Computed values

According to PBEsol, BeGePAs [I212121] (remark: without LO-TO splitting) has a highest zone-center phonon of 583 cm-1.
According to HSE06, HgMg3Se3Te [P3m1] (remark: without LO-TO splitting) has a highest zone-center phonon of 293 cm-1.
According to r2SCAN, Ag2InGaO4 [Pmma] (remark: without LO-TO splitting) has a highest zone-center phonon of 671 cm-1.
According to r2SCAN, Ti2GaSb3 [P-4m2] (remark: without LO-TO splitting) has a highest zone-center phonon of 251 cm-1.